rhodium (Rh) (space group Fm-3m), one nitrogen atom captured by a single vacancy, N coordinated by 5 Rh, vacancy formation energy included, N referenced to gas-phase N2
functional: PBEsol on rescaled r2SCAN geometries
remark: not checked against measurements
heat of solution without zero-point correction: 2.71 eV
energy of dissolution (r2SCAN ZPVE included): 2.73 eV

α-alumina (space group R-3c), Nb_Al center, charge state +2, free-carrier scattering neglected, defect concentration 1 × 10²⁰ cm⁻³
functional: r2SCAN + T-matrix and Boltzmann transport
remark: this method missed its lab check on dopants that give free carriers
mean phonon-defect scattering rate at 2 THz (mass perturbation only): 0.53 ns⁻¹
mean phonon-defect scattering rate at 3 THz (mass perturbation only): 4.0 ns⁻¹
mean phonon-defect scattering rate at 4 THz (mass perturbation only): 25 ns⁻¹
mean phonon-defect scattering rate at 6 THz (mass perturbation only): 210 ns⁻¹
mean phonon-defect scattering rate at 8 THz (mass perturbation only): 84 ns⁻¹
mean phonon-defect scattering rate at 12 THz (mass perturbation only): 42 ns⁻¹

monoclinic hafnium oxide, Si_Hf-N_O associate, charge +2, spin 1/2, on the O site with 3 Hf at a mean 2.08 Å, about C1 symmetry, nucleus: Si with 4 O at 1.71 to 1.78 Å and 1 N at 1.82 Å, part of the defect, 1.82 Å from the atom with the most spin
functional: PBEsol on HSE06 geometries
local spin population from Voronoi analysis: 0.000 electrons

amorphous In-Zn oxide (In:Zn = 1:5), Zn atom (neighbours O at 1.95, 1.98, 1.99 and 2.00 Å; nearest metal Zn at 2.77 Å; 3.06 Å from the defect) at interstitial H (charge 0; as H on metal; nearest metals Zn at 1.7 Å, Zn at 1.7 Å, Zn at 2.5 Å, Zn at 2.9 Å and Zn at 3.0 Å)
functional: LAK on r2SCAN geometries
remark: a learned potential made the glass; the structure isn't a minimum in HSE06; the isotropic part lacks core polarization; this form is never the stable one in HSE06
zinc-67 isotropic hyperfine constant: -7.4 MHz
⁶⁷Zn hyperfine principal value (smallest in magnitude): -6.7 MHz
⁶⁷Zn HFC tensor principal value of intermediate magnitude: -7.0 MHz
⁶⁷Zn hyperfine principal value (largest in magnitude): -8.6 MHz

sp²-hybridized amorphous BN, reaction B-N + HF → B-F + H-N of one molecule with one B-N bond, encounter complex before reaction at one 1.46 Å bond selected for a low-lying TS, attacked B centre with 3 N ligands, departing N linked to 3 B at 95° and 139° to that bond
functional: r2SCAN+rVV10
remark: the glass is a bond-switching model
Bader charge on B at the site of attack: 2.28 e
QTAIM charge of the leaving N atom: -2.24 e
partial charge (Bader) on the molecule's F: -0.80 e
AIM charge on the hydrogen atom being transferred: 0.70 e

amorphous In-Ga-Zn oxide (In:Ga:Zn = 1:3:6), Zn atom (neighbours O at 1.91, 1.94, 1.96 and 2.02 Å; nearest metal Zn at 2.91 Å; 3.95 Å from the defect) at interstitial H (charge 0; as H on metal; nearest metals Zn at 1.7 Å, Zn at 1.7 Å, Zn at 2.6 Å, Zn at 3.3 Å and Ga at 3.4 Å)
functional: LAK on r2SCAN geometries
remark: a learned potential made the glass; the structure isn't a minimum in HSE06; the isotropic part lacks core polarization; this form is never the stable one in HSE06
zinc-67 isotropic hyperfine constant: -16.5 MHz
⁶⁷Zn hyperfine principal value (smallest in magnitude): -12.7 MHz
⁶⁷Zn HFC tensor principal value of intermediate magnitude: -15.7 MHz
⁶⁷Zn hyperfine principal value (largest in magnitude): -21.1 MHz

gas-phase reaction AlH3(NMe3) + NH3 → AlH2(NH2)(NMe3) + H2
functional: transition-state theory on CCSD(T)//PBE0-D3(BJ)
remark: not checked against measurements; the barrier from the reactants' complex may be much higher
log10 k_eff (s⁻¹) per molecule at 100 Pa co-reactant pressure and 200 °C: -5.9
log10 k_eff (s⁻¹) per molecule at 100 Pa co-reactant pressure and 300 °C: -4.4
log10 k_eff (s⁻¹) per molecule at 100 Pa co-reactant pressure and 400 °C: -3.3

a-InGaO (In:Ga = 3:1), In atom (bonded to 6 O; to 5 O without the defect; 2.49 Å from the defect) at interstitial H (charge +1; as a hydroxyl; nearest metals In at 2.5 Å, In at 2.7 Å, In at 2.7 Å, In at 2.9 Å and In at 3.0 Å)
functional: LAK on r2SCAN geometries
remark: such values missed their lab check, which had only other elements; a learned potential made the glass; includes a lasting rearrangement of the glass
¹¹⁵In nuclear quadrupole coupling constant (C_Q): 175 MHz

nonpolar Pbcn phase of HfO2 with 6.25% of the cations replaced by La, 6.25% by Al and 3.12% of the O atoms removed for charge neutrality, zero pressure, one Hf28La2Al2O62 SQS
functional: r2SCAN+rVV10
remark: not checked against measurements
pseudocubic short-axis length: 4.944 angstrom
intermediate pseudocubic lattice parameter: 5.202 angstrom
length of the longest pseudocubic cell edge: 5.631 angstrom

SrAu3Al2 (space group Pnma), r2SCAN-relaxed structure, b < c < a
functional: HSE06 + Boltzmann transport with a constant mean free path
remark: not checked against measurements
[ρ(B) − ρ(0)]/ρ(0) (orbital, B ⊥ J, mean of three axes, Bλ = 100 T nm): 5.9 %
[ρ(B) − ρ(0)]/ρ(0) (orbital, B ⊥ J, mean of three axes, Bλ = 1000 T nm): 100 %
longitudinal orbital magnetoresistance Δρ/ρ at Bℓ = 100 T nm, averaged over three axes: 3.0 %
longitudinal orbital magnetoresistance Δρ/ρ at Bℓ = 1000 T nm, averaged over three axes: 45 %

amorphous In-Ga-Zn oxide (In:Ga:Zn = 2:1:2), O atom (bonded to 2 In and 1 Ga; 3.44 Å from the defect) at an O vacancy holding one H (charge -1; as H on metal; the missing O was bonded to 3 In; nearest metals In at 2.1 Å, In at 2.1 Å, In at 2.2 Å, Ga at 3.3 Å and In at 3.3 Å)
functional: DFT (r2SCAN)
remark: such values missed their lab check; a learned potential made the glass; metals trap two of the electrons, and in HSE06 such forms are almost never as stable as charge +1
¹⁷O quadrupole coupling C_Q (eQV_zz/h): 4.41 MHz
quadrupole asymmetry parameter η: 0.48

unpassivated GaN(10-10) surface, etch step *NH2 + *NH → *N + NH3(g) (NH3 forming from NH2 and a neighbouring NH; once the site has reacted with 3 HF), cell area 0.99 nm²
functional: rev-vdW-DF2//r2SCAN+rVV10
remark: not checked against measurements; the initial surface may have a lower form
reaction energy for infinitely separated products: 4.04 eV
reaction energy (to the adsorbed products, before desorption): 2.31 eV

wurtzite AlN (space group P63mc), Cr on Al's site, charge +1, 2 unpaired electrons, no free-carrier scattering, 1e20 defects/cm³
functional: r2SCAN + T-matrix and Boltzmann transport
remark: this method missed its lab check on dopants that give free carriers; the defect's scattering is probably a little low; leaves out scattering by the defect's spin or reorientation
in-plane (⊥ c) lattice thermal conductivity at 300 K: 216 W m⁻¹ K⁻¹
c-axis lattice thermal conductivity κL at 300 K: 199 W m⁻¹ K⁻¹

Cl-covered Si(001)-(2×1) whose reaction site has one C atom directly underneath, reaction GeH4(g) + Cl* → H* + GeH3Cl(g) (exchange with a surface group; the two bonds swap partners) at a surface Si atom, 2.36 nm² supercell
functional: rev-vdW-DF2//r2SCAN+rVV10
remark: not checked against measurements
adsorption energy before reaction (negative if bound): -0.14 eV
reaction energy from separated reactants to separated products: 0.20 eV
reaction energy ΔE, separated reactants → adsorbed products (before desorption): -0.03 eV
product desorption energy: 0.23 eV

single gas-phase pair of neutral W and Bi atoms, lowest state found, impact parameter b = 0, vs. Ecm
functional: scalar-relativistic PBE0
remark: not checked against measurements; lacks spin-orbit coupling, which matters here
closest-approach distance at 1 eV: 2.079 angstrom
closest-approach distance at 3 eV: 1.994 angstrom
closest-approach distance at 10 eV: 1.823 angstrom
closest-approach distance at 30 eV: 1.597 angstrom
closest-approach distance at 100 eV: 1.304 angstrom

Ru(0001), with a full layer of H in fcc hollows, N atom (in C7H20NSi, which has no bond to the surface; bonded to H, 2 C and Si) of reacted SiMe3(NEt2) (turned into C7H20NSi (with H from the slab, with no bond to the surface)), coverage 0.99 per nm²
functional: r2SCAN on r2SCAN+rVV10 geometries
remark: other products may be lower
ground-state partial charge on N from Bader analysis: -1.39 e

rhombohedral aluminum fluoride, H_i center
functional: hybrid DFT (HSE06)
nearest-neighbour distance dNN of H (neighbour: F), charge +1: 1.12 angstrom
nearest-neighbour distance dNN of H (neighbour: Al), charge -1: 1.70 angstrom

gaseous Sb(NH2), name: amidoantimony
functional: ωB97M-V without VV10//ωB97X-D3(BJ)
remark: not checked against measurements; a ground state's spin is unsure
isotropic static electronic polarizability: 8.21 Å³

F/Cu(110) with 11.2 F atoms nm⁻² adsorbed on the originally clean surface, removal of one surface atom as CuF2(g), 0.72 nm² supercell
functional: RPBE//r2SCAN+rVV10
remark: not checked against measurements; a rebuilt layer, which a real surface needn't reach; an upper bound
ΔE_rem (minimum over sites found, any ligands supplied by the surface): 1.67 eV

single O-for-Ti substitution 3.1 Å under the mixed Si–Ti termination of TiSi(210), axes b < c < a, O relaxes off the site
functional: rev-vdW-DF2
remark: this method missed its lab check on pure metals
energy to replace one titanium atom with oxygen, using gaseous H2O minus H2 as the source and solid titanium as the sink: 2.32 eV
energy change on moving the impurity to this site from an equivalent site 5.1 Å below the surface: -0.83 eV

α-quartz silica (space group P3_221), H_i-Ga_Si associate, charge +1, spin 1/2, about C1 symmetry, nucleus: O with 1 Si at 1.70 Å and 1 Ga at 1.91 Å, with the most spin
functional: DD-PBE0 on HSE06 geometries
remark: HSE06, which gave the structure, may spread the hole too far
¹⁷O isotropic hyperfine coupling constant: -67.5 MHz
¹⁷O axial hyperfine parameter b with A∥ = a + 2b: -135 MHz
e²qQ/h for ¹⁷O: -14.6 MHz
local spin population from Voronoi analysis: 0.906 electrons

beta-silicon nitride, N_i center, lowest-energy configuration for each charge state
functional: hybrid DFT (HSE06)
remark: it may have changed its form; not checked against measurements
formation enthalpy change of the defect in charge state -1 with -2% equibiaxial strain in the (001) plane, Fermi energy at the valence-band edge: 122 meV
formation enthalpy change of the defect in charge state -1 with +2% equibiaxial strain in the (001) plane, Fermi energy at the valence-band edge: -707 meV

wurtzite GaN with 16.7% Zn and 16.7% Si on the cation sublattice, film orientation (0001), +2% biaxial strain, Ga32Zn8Si8N48 simulation cell, one quasi-random structure
functional: DFT-LDA
remark: not checked against measurements
ε11^S (static, ⊥ c): 10.95
static dielectric constant parallel to c at constant strain, ε∥^S: 11.35

diamond cubic Si (space group Fd-3m), Sn on Si's site next to a vacancy of Si, in its lowest form at each charge
functional: DD-r2SCAN
remark: the spin is unsure
lowest principal value of the force dipole tensor at defect charge q = 0 (positive when it dilates the crystal): -18.4 eV
middle principal value of the elastic dipole tensor Pij at q = 0 (positive = expands the crystal): -0.4 eV
highest principal component of the elastic dipole tensor, P_max (charge state 0, positive for expansion of the host): -0.4 eV

(112) symmetric tilt grain boundary about the [1-10] axis in θ-CuAl2, with P replacing Cu, solute coverage of 1.21 nm⁻²
functional: RPBE
remark: not checked against measurements; may include another fault beside the boundary; a lower structure may exist
segregation energy from the same sort of site in bulk CuAl2 (negative if bound) at the most stable site: -0.11 eV

otherwise clean Si(001)-2×1 with one Sn atom in the nearest like top site not bonded to the site, reaction H* + H* → H2(g) (recombinative desorption) at the two atoms of one dimer (Si-H and Si-H), 2.36 nm² supercell
functional: transition-state theory on r2SCAN+rVV10
remark: this method missed its lab check on barriers
decadic logarithm of the kinetic constant for passing over the barrier, k in s⁻¹, at 400 °C: -4.4
decadic logarithm of the kinetic constant for passing over the barrier, k in s⁻¹, at 600 °C: -0.3
decadic logarithm of the kinetic constant for passing over the barrier, k in s⁻¹, at 800 °C: 2.3
decadic logarithm of the kinetic constant for passing over the barrier, k in s⁻¹, at 1000 °C: 4.1

aqueous conversion of [Sc(NH2OH)(H2O)6]³⁺ (capped octahedral, singlet, ligand bound by 1 O on N, protonated at amine N) to [Sc(NH2OH)(H2O)5]³⁺ (octahedral, singlet, ligand bound by 1 O on N, protonated at amine N), balanced by liquid water; ligand, in any protonation state: hydroxylamine
functional: LC-ωPBE-D3(BJ)/SMD//B3LYP-D4 with no outer waters
remark: not checked against measurements
ΔG⦵ at 25 °C: -8.1 kJ mol⁻¹

the gas-phase dissociation PH2(vinyl) → PH(vinyl) + H
functional: B2GP-PLYP-D3(BJ)//ωB97X-D3(BJ)
remark: not checked against measurements
BDE(0 K): 3.16 eV

the gas-phase dissociation GaCl3(NH3)⁺ → GaCl3 + NH3⁺
functional: ωB97M-V//ωB97X-D3(BJ)
remark: not checked against measurements
dissociation energy at 0 K: 1.16 eV

gaseous PH, name: phosphorus monohydride
functional: ωB97M-V//ωB97X-D3(BJ)
remark: not checked against measurements
VIE: 9.96 eV
ionization energy (adiabatic): 9.96 eV
vertical electron affinity EA_v: 1.01 eV
electron affinity E(optimized neutral) − E(optimized anion): 1.02 eV
VDE of the anion: 1.02 eV

P-doped wurtzite Al0.67Sc0.33N (4.17% anion substitution), zero external stress, random alloy modelled by one Al32Sc16P2N46 SQS, no domain walls
functional: r2SCAN+rVV10
remark: not checked against measurements
elastic stiffness C11: 301 GPa
elastic stiffness C12: 148 GPa
elastic stiffness C13: 121 GPa
elastic stiffness C33: 232 GPa
elastic stiffness C44: 95 GPa

rutile TiO2 with 2 Al for Ti and 1 O vacancy in 16 formula units, lowest arrangement found, (001) film at +2% biaxial strain, space group Cm, the ideal rutile cell's axes a ≤ b
functional: DFT (PBEsol)
remark: not checked against measurements; the rutile cell can't hold a distortion that may lower it; the cell is polar, so this may be a frozen ferroelectric's response; undoped rutile TiO2 comes out much too soft; includes local shifts around the defects
ionic polarisation using formal charges: 10.8 μC/cm²